Calculated properties

HSE06 predicts that TaNb2MoCo8 (P3m1, No. 156) (at 10 GPa) (remark: doubtful) has a largest spin moment on one atom of 2.144 μB.